Calculated properties

At the r2SCAN level, Fe2NiAl3 intermetallic (space group P4/mmm) shows a net magnetic moment of 0.17 μB per atom.